formula; space group; case; theory; γ_surf [J/m²]
BaSnO2; P21/c; (010) surface; DFT-r2SCAN; 0.25
BeSr2Sb2(100) slab; Pnma; -; r²SCAN+rVV10; 0.65
TbNb4S8; P63/mmc; (0001) surface; DFT-r2SCAN; 0.79
IrMn3(10-10) slab; P63/mmc; -; DFT-r2SCAN; 1.73